hybrid DFT (HSE06) gives sulfur incorporated on the fluorine sublattice in KFeFCl2 [No. 123] (substitution level 1/6) (remark: doubtful) a calculated largest Eg near the Fermi energy of 1.714 eV.
DFT (r2SCAN) predicts that boron incorporated on the carbon sublattice in U2RhC2 [No. 139] (substitution level 1/10) has a density of states within about 0.4 eV of the Fermi energy of 0.960 states/eV per atom, a spin polarization ratio near the Fermi energy of 67.20 %, a total magnetization of the cell of 12.66 Bohr magnetons and a max. atomic spin moment ms of 1.203 Bohr magnetons.
DFT (r2SCAN) gives ordered Sn0.5Ge0.5C4 [No. 8] a density of 5.588 g/cc, a mean NN distance of 1.652 Å, a lattice constant a of 14.89 Å, a b of 2.846 Å, a lattice parameter c of 4.184 Å and an interaxial angle β in the conventional cell of 105.6 deg.
HISS predicts that a neutral missing lutetium atom in a sheet of LuScS2Br2 (36 atoms per supercell) (remark: doubtful) has an ionization energy of 7.59 eV.
In experiments on bulk Au (Fm-3m), the band gap is 0 eV (a metal, no gap). HSE03 predicts that the (11-20) surface of hcp Au [P63/mmc] (8.5 Å film) has a calculated Eg of 0.00 eV.
rVV10 gives a 2D sheet of Li2IrCl6 (lithium hexachloroiridate(IV)) [No. 148] (2-layer) a calculated Eg of 0.00 eV.
DFT (r2SCAN) gives ordered In0.4Ga0.6P [No. 44] a volume of 22.3 Å³/atom.
PET-OMAD-S (machine-learned potential) gives SrAg4 [No. 139] (remark: without LO-TO splitting) a highest Γ-point phonon frequency of 178 1/cm.